First-principles data

the reactant complex of the gas-phase ligand exchange Sc(MeCp)3 + AlCl3 → Sc(MeCp)2Cl + Al(MeCp)Cl2, singlet by ωB97X-D3(BJ) → scandium–carbon distance for the bond that the reaction cleaves 2.49 Å, Mayer bond order of the Sc–C bond broken in the reaction 0.93, aluminum–chlorine distance for the bond that the reaction cleaves 2.12 Å, Mayer bond order of the Al–Cl bond broken in the reaction 1.11, separation of the scandium and chlorine atoms between which the reaction forms a bond 5.78 Å, MBO of the Sc–Cl bond that forms in the reaction 0.00